Computed values

According to r²SCAN, a Zn atom (bonded to 4 O; to 5 O without the defect; 2.85 Å from the defect) at an O vacancy (charge +2; the missing O was bonded to 4 Zn; nearest metals Zn at 2.0 Å, Zn at 2.2 Å, Zn at 2.6 Å, Zn at 2.9 Å and Zn at 3.3 Å) in amorphous Ga-Zn oxide (Ga:Zn = 1:5) (remark: not checked against measurements; a learned potential made the glass; without the cell's charged background, about 0.2 eV higher per unit of positive charge; with the core hole its sign may differ) has an initial-state Zn 1s core-level shift (CLS) from the mean Zn binding energy in the defect-free film of 0.36 eV and a ΔE$_B$(Zn 1s, initial state) with respect to the same site in the defect-free cell of 0.40 eV.

According to PBEsol, the tungsten impurity atom on the (0001) facet of Ru [P6$_3$/mmc] (W adatom in a threefold fcc terrace site, one per 8.1 Å of step, with the type-B close-packed step (triangular microfacet) of the unreconstructed (01$\bar{1}$9) vicinal face, alternating A and B steps at a mean spacing of 10.5 Å) has a W magnetic moment of 0.0 μ_B.

According to HSE06, the $\mathrm{V_{N}}$-$\mathrm{Li_{Al}}$ complex in 2H-AlN (charge -2, spin 1/2, about Cs symmetry, nucleus: Li with 3 N at 1.98 to 2.02 Å, part of the defect, 3.14 Å from the atom with the most spin) has an A(⁷Li) principal value (smallest in magnitude) of 0.39 MHz, a ⁷Li A-tensor eigenvalue with the second-largest absolute value of -0.98 MHz and a ⁷Li principal hyperfine coupling constant of largest magnitude of -2.03 MHz.

At the RPBE + harmonic transition-state theory on rescaled r2SCAN geometries and vibrations level, P migration by the interstitial mechanism in W [Pm-3n] (under 1 bar of P2, as if the solution stayed dilute and no compound formed) (remark: not checked against measurements) shows a common logarithm of the permeability coefficient in atoms per metre per second at 100 °C of -30.4, a common logarithm of the permeability coefficient in atoms per metre per second at 400 °C of -9.0 and a common logarithm of the permeability coefficient in atoms per metre per second at 800 °C of 0.9.

According to HSE06 on r2SCAN geometries, a Ga atom (bonded to 5 O; 2.76 Å from the defect) at interstitial H (charge -1; as a hydroxyl; nearest metals Ga at 2.6 Å, Ga at 2.6 Å, Ga at 2.7 Å, Ga at 2.8 Å and Ga at 3.0 Å) in amorphous In-Ga-O with In:Ga = 1:5 (remark: such values missed their lab check; a learned potential made the glass; metals trap two of the electrons, and in HSE06 such forms are almost never as stable as charge +1; includes a lasting rearrangement of the glass) has a ⁷¹Ga QCC (C_Q) of -16.8 MHz.

At the r²SCAN level, a Zn atom (bonded to 4 O; 3.70 Å from the defect) at interstitial H (charge -1; as H on metal; nearest metals Zn at 1.6 Å, Ga at 1.9 Å, Ga at 2.7 Å, Zn at 2.7 Å and Zn at 3.6 Å) in amorphous InGaZnO_x (In/Ga/Zn molar ratio 1/3/2) (remark: not checked against measurements; a learned potential made the glass; usually not the lowest form at this charge; without the cell's charged background, about 0.2 eV higher per unit of positive charge; with the core hole its sign may differ) shows an initial-state Zn 1s core-level shift (CLS) from the mean Zn binding energy in the defect-free film of -0.35 eV and a ΔE$_B$(Zn 1s, initial state) with respect to the same site in the defect-free cell of -0.33 eV.

At the harmonic transition-state theory on optB88-vdW//rev-vdW-DF2 level, Mo(NH$_3$)(PF$_3$)$_3$* dissociation to Mo(PF$_3$)$_3$* + NH$_3$* on β-Mo$_2$N(001) (Mo/N termination) (remark: the same calculation in rev-vdW-DF2 missed its lab check on barriers; the program warned about an electronic state) shows a log10 k$_b$ (s⁻¹ per site, unit coverages) at 300 °C of 8.8.

At the rev-vdW-DF2 level, the sublimation Al2(C6H14NO)2(Me)4(s) → Al2(C6H14NO)2(Me)4(g) (C6H14NO has SMILES CC(C)N([O-])C(C)C) (1 formula unit per primitive cell of the P$\bar{1}$ molecular crystal) (remark: this method missed its lab check on differences between like compounds) shows a zero-point energy difference (gas − solid) of -1.1 kJ mol⁻¹.

At the PBEsol on HSE06 geometries level, $\mathrm{Co_{La}}$ in hexagonal La$_2$O$_3$ (charge 0, spin 2, about Cs symmetry, nucleus: La with 7 O at 2.36 to 2.73 Å, 3.9 Å from the atom with the most spin, mean of 2 alike) shows a local spin population from Voronoi analysis of 0.008 electrons.

According to rev-vdW-DF2, the band of the antisymmetric Hf-Cl stretch of Cl bonded to Hf (one mode per cell) at the reacting site after the step O-H* + HfCl4 → O-HfCl3* + HCl on a-SiO$_2$ surface at a coverage of 4.1 OH/nm² (cell covering 1.5 square nanometres) (remark: such values missed their lab check in r2SCAN+rVV10; one small patch, and a learned potential made the glass; the product may have lower forms; less sure, as it couples to atoms that were held) has a harmonic vibrational frequency of 321 cm^-1.

According to r2SCAN on HSE06 geometries, Tc on Zn's site in wurtzite ZnO [P63mc] (charge +1, spin 2, about Cs symmetry, nucleus: O with 3 Zn at 1.95 to 2.03 Å and 1 Tc at 2.05 Å, 2.05 Å from the atom with the most spin, mean of 2 alike) (remark: in a test radical the isotropic part was over 25% off the all-electron value) has an isotropic part of the ¹⁷O hyperfine tensor of -12.2 MHz and a ¹⁷O dipolar hyperfine coupling T (A∥ = a$_{iso}$ + 2T) of 1.22 MHz.

According to ωB97X-D3(BJ), the reactant complex of the gas-phase abstraction Co(Me-amd)2 + CH3 → Co(CH3NC(CH2)NCH3)(Me-amd) + CH4 (quintet; Me-amd: N,N'-dimethylacetamidinate) has a S − S(separated reactants) at 298 K and 1 bar of -96.9 J/(mol K), an overall charge on the first reactant's atoms by Hirshfeld (stockholder) partitioning of -0.02 e and an α minus β electron population on the first reactant's atoms of 3.04.

According to HISS, a regular Ge-Ge bond site near the interface in model 2 of the GeO$_2$/Ge(001) stack (0.0 Å into the Ge from interface 1, total charge 0, reaction: Ge-Ge + H2O → Ge-OH + H-Ge) (remark: one path at one site in one model; the bonds that change differ from those named; not checked against measurements) has an initial-state energy relative to the isolated neutral site and gas-phase H$_2$O of 0.03 eV, a transition-state energy relative to the isolated neutral site and gas-phase H$_2$O of 2.02 eV and a final-state energy, E$_{FS}$, with the bare neutral site and H$_2$O in the gas phase as the energy zero of 0.79 eV.

According to HSE06 on r2SCAN geometries, an In atom (bonded to 5 O; 2.70 Å from the defect) at an O vacancy holding two H (charge +2; as one H on metal and a hydroxyl; the missing O was bonded to 2 In and 2 Zn; nearest metals In at 1.9 Å, Zn at 2.1 Å, Zn at 2.2 Å, In at 2.6 Å and Zn at 3.7 Å) in amorphous InGaZnO_x (In/Ga/Zn molar ratio 5/1/3) (remark: such values missed their lab check, which had only other elements; a learned potential made the glass) has a ¹¹⁵In NQCC (C_Q) of 266 MHz.

According to ωB97M-V//ωB97X-D3(BJ), the gas-phase oxidative addition Rh(CH2CHCH2)(CO) + HF → RhH(CH2CHCH2)F(CO) (remark: this method missed its lab check on activation energies) has a H(TS) − H(separated reactants) at 298 K on the singlet (S = 0) surface of 35.8 kJ mol⁻¹.

At the DD-r2SCAN level, $\mathrm{Cd_{Zr}}$ in monoclinic ZrO$_2$ (net magnetization 1 μB (q = +1), 0 μB (q = 0)) (remark: the same atoms are lower as another defect; the carrier changes its orbital on the way; the host also self-traps holes; such barriers missed their lab check, and real ones can be far lower) shows a nonradiative hole capture barrier in the Marcus approximation, charge state 0 before capture of 0.00 eV.

According to r2SCAN+rVV10 with PBEsol's Born charges and ε∞, Zn-doped rock-salt CaO (4 Zn replacing Ca in 16 formula units) (one stress-free quasi-random supercell, space group: P1, pseudocubic axes: a ≤ b ≤ c, single domain, temperature: 0 K, strain: fixed) (remark: not checked against measurements; functionals give different space groups; its force constants are noisier than usual) has an induced polarization along the a axis at 1 MV/cm for the softer field polarity of 3.31 μC cm⁻² and an energy storage density at 1 MV/cm along the a axis, in the softer sense of 1.58 J/cm³.

At the r2SCAN+rVV10 level, the band of the O-H stretch of OH bonded to Ga (one mode per cell) at the reacting site before the step O-SiH3* + H2O → O-SiH2(OH)* + H2 (earlier: SiH3(NiPr2) binds at O-H and loses NiPr2 as HNiPr2) on a-InGaZnO$_4$ surface at a coverage of 6.9 OH/nm² (cell covering 1.2 square nanometres) (remark: not checked against measurements; one small patch, and a learned potential made the glass) shows an IR intensity per cell with the field normal to the surface of 4.7 km/mol.

According to r2SCAN on r2SCAN+rVV10 geometries, a Si atom (in C8H19N2Si; bonded to H and 2 N, and to N of the surface) of reacted SiH2(NHtBu)2 (split into C8H19N2Si (on N and Si), H (on Si) and 2 × H (on N)) on clean β-Si$_3$N$_4$(0001) surface (0.67 nm⁻² coverage) (remark: the surface is metastable, as it has a lower form; other products may be lower) has a ground-state q$_{Bader}$(Si) of 2.88 e, a QTAIM charge of Si in the presence of the core hole, including the hole's charge of 2.43 e and a gain in QTAIM electron population of the adsorbate due to the core hole (exaggerates the charge transfer) of 0.50.

According to r²SCAN, cleavage along a (111) plane decorated with He interstitials in Ir [Fm$\bar{3}$m] (He coverage 3.91 atoms nm⁻² or 1 per 4 primitive 1×1 cells, no net cell charge, cleavage through a 2.22 Å interlayer gap) (remark: not checked against measurements) has a rigid ΔW$_{sep}$ per He atom (doped minus pure crystal) of -3.55 eV, a maximum traction under rigid separation of 22.3 GPa and a relative shift of the maximum traction from the pure-crystal value of -47.6 %.

According to RPBE ΔSCF on r2SCAN+rVV10 geometries, a B atom (bonded to 3 Cl, and to N of the surface) of intact adsorbed BCl3 on clean, distorted cubic TaN(100) surface (0.65 nm⁻² coverage) (remark: its lab check passed, but had no case like this; the thin slab distorts; the surface is metastable, as it has a lower form; the slab is probably too thin, so it may be 0.4 eV off; a bond of the surface opens) has a B 1s binding energy (referenced to the Fermi level, calibrated to one measured line) of 193.12 eV.

According to PBE0-D3(BJ)//ωB97X-D3(BJ), the gas-phase dissociative electron attachment e⁻ + ScCl2(NEt2) → ScCl(NEt2)⁻ (rearranged) + Cl (remark: not checked against measurements) has an E$_{th}$ (thermochemical, 0 K) of 4.48 eV.

At the RPBE on rescaled r2SCAN geometries level, an extra C atom in amorphous TaN (mean over cells, without zero-point energy) (remark: not checked against measurements; the glass itself settled at a site, which makes this unsure; a most stable site has a host atom moved to another place, and a lower one may have been missed; a learned potential made the glass) shows a ΔE$_{sol}$ per atom at the most stable site, referenced to diamond of -0.86 eV.

According to r²SCAN, Si on As's site next to a vacancy of As in zinc-blende GaAs [F-43m] (net spin 0 μB at charge +2 and 1 μB at charge +1) (remark: one charge is never the lowest (negative U)) has a generalised configuration coordinate offset ΔQ between the +2 and +1 charge states of 5.40 amu^½ Å and a maximum atomic displacement between charge states +2 and +1 of 0.55 angstrom.